First-principles data

When a Ga atom (neighbours O at 1.92, 1.96, 1.98 and 2.01 Å; nearest metal Ga at 2.91 Å; 2.07 Å from the defect) with the most spin in its sphere at an O vacancy holding one H (charge 0; as H on metal; the missing O was bonded to 2 Ga; nearest metals Ga at 1.7 Å, Ga at 2.1 Å, Ga at 2.7 Å, Zn at 2.8 Å and Zn at 3.1 Å) in In-Ga-Zn oxide (amorphous, 1:4:1 metal atomic ratio) is calculated with LAK on r2SCAN geometries (remark: a learned potential made the glass; it may ionize in a larger cell; this form is never the stable one in HSE06), the s-channel spin population in the atom's projector augmented-wave sphere is 0.079 electrons, the on-site p spin magnetisation within the PAW radius is 0.076 electrons and the net spin of d character in the atom's projector augmented-wave sphere is 0.012 electrons.
We ran RPBE on in-plane F diffusion at the Rh(111)/TiN(111) coincidence interface (N-terminated TiN) (coincidence-site match of 16:13 surface cells, θ = 13.9°, TiN strain -0.4%, -0.4%) (remark: the same calculation in r2SCAN missed its lab check; an idealized interface) and found that its relative energy of substitutional F, referenced to the most stable F state there is 0.19 eV and its energy of the F_Rh–V_Rh pair relative to the most stable F state there is 0.00 eV.